Calculated properties

An O atom (bonded to 1 Ga and 2 Zn; 3.07 Å from the defect) at an O vacancy (charge 0; the missing O was bonded to 2 In and 1 Ga; nearest metals Ga at 1.8 Å, In at 1.8 Å, In at 2.7 Å, Ga at 2.9 Å and Zn at 3.3 Å) in InGaZnO4 (amorphous, low density, 5.53 g/cm³) was studied in HSE06 on r2SCAN geometries (remark: such values missed their lab check; a learned potential made the glass), where its quadrupole coupling C_Q of ¹⁷O equals 4.84 MHz.